formula  space group  system  functional  remark  result
Pt2PdAu9  P4/mmm  Zn substituting for Au (site 2 of 4), 1 in 18  PBEsol  -  ΔE_sub -1.08 eV
titanium molybdenum germanide (Ti2MoGe2)  #127  (101) face, t_film = 12.3 Å  HSE12  -  electronic DOS in a window of about ±0.2 eV centered on the Fermi energy 0.339 states/eV per atom
W4Mn3Cr5Ge2Si2  #42  -  r2SCAN+rVV10  -  electronic DOS in a window of about ±0.4 eV centered on the Fermi energy 0.629 states/eV per atom; spin polarization near the Fermi level -2.11 %; maximum spin magnetic moment on a single atom 2.662 μB; enthalpy of mixing ΔH_mix from the P4/mmm end members W2Mn4GeSi and W2Cr4GeSi 0.522 meV/atom
In2AsSb  #12  -  HSE06  doubtful: it includes the strain energy of another functional's geometry  heat of formation -0.04 eV per atom
potassium rhodium selenide (KRhSe2)  #160  (11-20) face, t_film = 7.7 Å  r2SCAN  -  CBM depth below vacuum 3.21 eV
(001) PbFCl-type NdSF surface  -  t_film = 6.8 Å  PBEsol  -  E_surf 0.60 J m-2
In2AlSb3  Pmmn  -  LDA  -  electronic DOS in a window of about ±0.4 eV centered on the Fermi energy 0.351 states/eV per atom
scheelite ZrGeO4  -  -  PBEsol  -  heat of formation -2.65 eV per atom
Cd2Zn3SeSTe3  #8  -  HSE06  -  calculated E_gap 1.03 eV
copper manganese iron oxide (CuMnFe4O8)  #216  -  r2SCAN  -  lattice parameter a 8.468 Å
V-Pt-Pd compound VPt2Pd  #123  neutral palladium vacancy (Vac_Pd), 32-atom host supercell  PBEsol+DMFT  -  max. long-lived d moment (PM state) 1.610 μB; max. d-shell μ_inst 2.352 μB
Au3In3BiSb2  P3m1  (11-20) surface, 9.3 Å film  HSE06  doubtful: it includes the strain energy of another functional's geometry  E_surf 0.42 J m-2
Ni-Cu-Al compound Ni2Cu2Al3  #160  (11-20) face, t_film = 4.0 Å  r2SCAN+rVV10  doubtful: it includes the strain energy of another functional's geometry  E_surf 1.81 J m-2
ThCrS3  Pnma  (100) surface, 10.6 Å film  HSE06  not the ground state  maximum spin magnetic moment on a single atom 3.381 μB
Ba2SrAu6  P6/mmm  -  HSE06  -  calculated E_gap 0.00 eV
Sr-Pd-In compound Sr5Pd2In  #69  barium incorporated on the strontium sublattice (Ba_Sr) (3-fold site), site fraction 1/20  r2SCAN+SOC  doubtful: it includes the strain energy of another functional's geometry  ΔE_sub 0.10 eV
hafnium zirconium molybdenum oxide (HfZrMo4O16)  #5  -  GW (G0W0 from r2SCAN)  -  calculated E_gap 4.69 eV
hafnium titanium aluminum carbide (Hf2Ti3Al2C3)  #166  -  vdW-DF2  -  electronic DOS in a window of about ±0.4 eV centered on the Fermi energy 0.350 states/eV per atom
Ni-Au-In compound Ni2AuIn  #183  (10-10) face, t_film = 14.6 Å  PET-OMat-S (machine-learned potential)  -  E_surf 1.08 J m-2
CuAgMnSiS4  I-4  -  WC  doubtful: it includes the strain energy of another functional's geometry  enthalpy of mixing ΔH_mix from the I-42m end members Cu2MnSiS4 and Ag2MnSiS4 4.918 meV/atom
Co-Pt-Cu-Al compound Co2Pt4CuAl  #8  (010) face, t_film = 6.8 Å  EAM (force field)  -  E_surf 2.42 J m-2
Rh-Pt compound Rh2Pt  #139  -  MACE-MPA-0 (machine-learned potential)  -  lowest zone-center optical phonon frequency (negative if imaginary) 117.8 cm-1
L21 MnCo2Al  -  zinc incorporated on the cobalt sublattice (Zn_Co), site fraction 1/16  r2SCAN  -  electronic DOS in a window of about ±0.4 eV centered on the Fermi energy 0.561 states/eV per atom; spin polarization near the Fermi level 26.34 %; net magnetic moment of the simulation cell (spin only) 35.44 μB; maximum spin magnetic moment on a single atom 3.052 μB
Ca-Mg-Al compound CaMgAl  #12  neutral aluminum vacancy (V_Al), 36-atom host supercell  r2SCAN  -  mean outward relaxation of the nearest neighbours around the defect 0.031 Å; maximum host-atom displacement 0.118 Å